Compound & Symmetry & Theory & Shear elastic modulus [GPa] & Young modulus [GPa] \\
\hline
K2RuONCl5 & Pnma & r2SCAN+rVV10 & 8 & 22 \\
Zr$_{2}$TcIn & P4/mmm, No. 123 & r²SCAN & 61 & 158 \\
Cu$_{2}$InGaTe$_{4}$ & I$\bar{4}$, No. 82 & r2SCAN+rVV10 & 24 & 64 \\
MgHg$_{2}$CdSe$_{4}$ & I$\bar{4}$2m, No. 121 & r²SCAN & 15 & 40 \\
Cu$_{24}$Al$_{5}$ & I$\bar{4}$3m, No. 217 & r²SCAN & 33 & 91 \\
Bi$_{6}$WO$_{12}$ & R$\bar{3}$, No. 148 & r²SCAN & 28 & 74 \\
Pr$_{2}$Zn$_{2}$I & P6$_{3}$/mmc, No. 194 & r2SCAN+rVV10 & 28 & 69 \\
NbW & Cmmm & r2SCAN+rVV10 & 80 & 217 \\
Zr4Os2N & Fd-3m & r²SCAN & 97 & 252 \\
Ba$_{3}$InN & C2/m, No. 12 & r2SCAN+rVV10 & 8 & 22 \\
Sc$_{31}$HfAg$_{32}$ & Im$\bar{3}$m, No. 229 & r²SCAN & 33 & 89 \\
Fe$_{2}$Co$_{3}$Ga & P$\bar{3}$m1, No. 164 & r²SCAN & 112 & 286 \\